DFT results

| compound | system | method | remark | result |
|---|---|---|---|---|
| normal spinel MgAl2O4 | Ga at the Mg position | DFT-r2SCAN | - | Bader charge of the Ga atom (defect charge +1) 1.96 e |
| (122) twin boundary in m-HfO2 | - | DFT-PBEsol | from thin grains and few k-points, so it can be tenths of an eV off | calculated band gap 4.03 eV |
| tetragonal TiH2 | - | RPBE//rev-vdW-DF2 | not checked against measurements | harmonic free energy of formation at 200 °C (from solid Ti and H2 gas at 1 bar) -0.137 eV/atom; harmonic free energy of formation at 300 °C (from solid Ti and H2 gas at 1 bar) -0.087 eV/atom; harmonic free energy of formation at 400 °C (from solid Ti and H2 gas at 1 bar) -0.037 eV/atom |
| the gas-phase dissociation RuI(CO)2⁻ → Ru(CO)2⁻ + I | - | ωB97M-V//ωB97X-D3(BJ) | not checked against measurements; unsure, as CCSD(T) disagrees | dissociation energy at 0 K 4.24 eV |
| bare Ru(0001) | surface Ru atom (bonded to 9 Ru, and to N of the adsorbate; level with the adsorbate-free surface's top heavy atom; one of 2 alike) beside the adsorbed product of the step Ta(NMe2)5 → Ta(NMe2)4* + NMe2*, coverage 0.99 per nm² | r2SCAN+rVV10 | the product may have lower forms | shortest bond length Ru-Ru 2.59 Å; longest bond length Ru-Ru 2.76 Å; bond length Ru-N (to the adsorbate) 2.16 Å |
| reaction Ir(MeCp)(cod)* + O* → Ir(cyclo[CCH2CH2CHCHCH2CH2CH])(MeCp)* + OH* on Ir(111) | cod: 1,5-cyclooctadiene | rev-vdW-DF2 | a lower path, on which other bonds change too, may exist | C-H distance in the transition state (breaking bond) 1.38 Å; H-O distance in the transition state (forming bond) 1.32 Å; magnitude of the transition state's imaginary frequency (rigid slab) 1343 cm-1; net Bader charge on the adsorbate in the transition state -0.33 e; zero-point correction to the forward barrier -0.11 eV |
| H-terminated Si(100)-(2×1) (one H per dimer atom) | O atom (in H2O, which has no bond to the surface; bonded to 2 H; donating an H bond to O) of reacted H2O2 (split into O (on Si) and H2O (with no bond to the surface)), adsorption density 0.85 nm⁻² | r2SCAN+rVV10 | other products may be lower | shortest bond length O-H 0.96 Å; longest bond length O-H 0.97 Å; hydrogen-bond length from H to its acceptor (donated to O) 1.96 Å; height above the adsorbate-free surface's top heavy atom 2.7 Å |
| gas-phase dissociative electron attachment e⁻ + CuCp(CNMe) → Cu(CNMe)⁻ (as loosely held pieces) + Cp | CNMe: methyl isocyanide | PBE0-D3(BJ)//ωB97X-D3(BJ) | not checked against measurements | thermochemical threshold energy at 0 K 2.86 eV |